Simulation summary

Calculations on wurtzite carborundum (initial structure: wurtzite) with DFT-r2SCAN yield a relative total energy (P3m1 phase taken as zero) of 3.37 meV/atom.